Compound; Symmetry; Method; Calculated minimum direct band gap [eV]
orthorhombic NbTaK2O6; Pmm2, no. 25; HSE06@PBE; 3.974